Calculations on LiZrPtGa [F-43m] with r2SCAN+rVV10 yield an atomic volume of 15.6 Å^3/atom.
With r2SCAN, we obtain for Cd substituting for Ag in MgAg2In [Fm-3m] (1 in 16) a lattice constant a of 6.711 Å, a ⟨d_NN⟩ (dopant site, 8-fold coordination) of 2.965 Å and a change in cell volume per atom of 0.932 %.
Calculations on a nanosheet of Sb2SeTe2 [C2/m, no. 12] (layer count 1) with LDA yield a VBM depth below vacuum of 5.08 eV.
With PBEsol, we obtain for Bi6Sb4SeS [C2/m] a B_0 of 60 GPa.
With LDA, we obtain for the ZnKP(11-20) surface [P-6m2, no. 187] (6.0-Å-thick slab) a theoretical VBM–CBM gap of 1.03 eV.
Calculations on the Zn3SSe2(100) surface [I-4m2, no. 119] (3.9-Å-thick slab) with r2SCAN yield a theoretical lowest direct bandgap of 2.956 eV.
Calculations on Ga2LuCeO6 [R32, no. 155] with HSE06 yield a maximum local spin moment of 0.977 Bohr magnetons.
With TASK, we obtain for the CuAg(001) surface [Cmmm, no. 65] (12.4-Å-thick slab) a work function of 3.60 eV.
With r2SCAN, we obtain for an Au_Ni center in L10 FeNi [P4/mmm, no. 123] (substitution level 1/16) a lattice constant a of 2.526 Å, a length of lattice vector c of 3.573 Å, a ⟨d_NN⟩ (dopant site, 12-fold coordination) of 2.596 Å and a change in cell volume per atom of 2.149 %.
Calculations on Cu3AgHf2P4 [Cm] with PET-OMat-S (machine-learned potential) yield a B_0 of 123 GPa.
With r2SCAN, we obtain for the CrBaS3(10-10) surface [P63/mmc, no. 194] (17.1-Å-thick slab) a DOS near E_F (about ±0.2 eV) of 0.622 states/eV per atom, a spin polarization ratio near the Fermi energy of 82.71 % and a maximum local spin moment of 2.373 Bohr magnetons.
Calculations on the AlInSrGe2(11-20) surface [P3m1, no. 156] (8.7-Å-thick slab) with r2SCAN yield a theoretical VBM–CBM gap of 0.19 eV.
Calculations on an Ag_Ni center (site 2 of 3) in Ni3Pt2Co2 [R3m, no. 160] (16.7% Ag doping) with PBEsol yield a DOS near E_F (about ±0.4 eV) of 1.151 states/eV per atom, a spin polarization ratio near the Fermi energy of -62.39 %, a net spin magnetic moment per cell of 11.54 Bohr magnetons and a maximum local spin moment of 1.878 Bohr magnetons.
With r2SCAN, we obtain for the Sn2LaLi(100) surface [Cmcm, no. 63] (11.3-Å-thick slab) a work function of 3.28 eV.
With PBEsol, we obtain for the (110) surface of Ag3Cu2 [P4mm] (6.1 Å film) (remark: doubtful) a DOS near E_F (about ±0.2 eV) of 0.275 states/eV per atom.
Calculations on the (10-10) surface of Pb4S2SeTe [R-3m] (3.7 Å film) with r2SCAN yield a VBM depth below vacuum of 4.58 eV.
With HSE06, we obtain for the (100) surface of Cd2SnSiAs4 [I-4] (9.0 Å film) an E_surf of 0.71 J m⁻².
With HSE06, we obtain for As substituting for Nb in D022 NbAl3 [I4/mmm] (20% As) a DOS near E_F (about ±0.4 eV) of 0.160 states/eV per atom.
With r2SCAN, we obtain for Au4Nb11Ca [C2, no. 5] (mid pair) a shortest Ca···Ca pair distance d_min of 3.161 Å.
With r2SCAN, we obtain for the AlFe4VSi2(11-20) surface [R-3m, no. 166] (3.9-Å-thick slab) (remark: doubtful) a maximum local spin moment of 2.523 Bohr magnetons.
With PET-MAD-S 1.6 (machine-learned potential), we obtain for a neutral Pd vacancy in Ti8Ru3Pd [P4/mmm] (48-atom cell, from the pure elements) an energy of formation of 2.23 eV.
Calculations on the copper aluminum diselenide(101) surface [P42/m, no. 84] (16.7-Å-thick slab) with r2SCAN yield a conduction band minimum below the vacuum level of 3.46 eV.
With LDA, we obtain for the (010) surface of Rb4Hg2O [C2/m] (4.2 Å film) a DOS near E_F (about ±0.2 eV) of 0.603 states/eV per atom.
With r2SCAN, we obtain for a Pb_In center (6-fold site) in In3Pd2 [P-3m1, no. 164] (11.1% Pb doping) a ⟨d_NN⟩ (dopant site, 6-fold coordination) of 2.832 Å and a change in cell volume per atom of 2.195 %.
With PET-MAD-S 1.6 (machine-learned potential), we obtain for a Zr_Y center (18-fold site) in Cu5Pd5Y2 [Pmmm, no. 47] (substitution level 1/4) a substitutional energy of 1.20 eV.
With PET-OMat-S (machine-learned potential), we obtain for PbAl3Ca8Ba4 [Cm, no. 8] a VRH shear modulus G of 11.29 GPa, a Hill Young's modulus E_H of 28.44 GPa, an ω_max(Γ) of the simulation cell of 208.5 cm-1, an E_mix (ref. BaCa2Al and BaCa2Pb, both Cmcm) of -0.294 meV/atom, a ν_H of 0.259 and a longitudinal acoustic velocity (polycrystalline average) of 3.395 km/s.
With PBEsol, we obtain for a Ta_Ti center (site 1 of 3) in Rh3Ti5 [P4/mmm, no. 123] (substitution level 1/20) a DOS near E_F (about ±0.4 eV) of 0.876 states/eV per atom.
With SevenNet-0 (machine-learned potential), we obtain for Au3BaGe [P4/nmm, no. 129] (remark: doubtful: it relaxed to a cell whose proportions differ from the given one's by over 8%) an elastic tensor component C44 of 15.97 GPa and a ν_H of 0.395.
Calculations on a Bi_Nb center (site 1 of 2) in Nb2GeO6 [Cc, no. 9] (25% Bi doping) with HSEsol yield a theoretical max. energy gap near E_F of 1.394 eV and a theoretical E_LUMO − E_HOMO of 1.394 eV.
Calculations on Pb3SnLa4O4 [I4mm, no. 107] with TM yield an atomic volume of 23.5 Å^3/atom.
Calculations on a neutral V_Se center (site 6 of 6) in a sheet of Ta4Co2PdSe12 (38-atom supercell) with r2SCAN yield a conduction band minimum below the vacuum level of 5.29 eV.
Calculations on the NiNbAs(001) surface [Pnma, no. 62] (7.2-Å-thick slab) with PBEsol yield a DOS near E_F (about ±0.2 eV) of 0.647 states/eV per atom.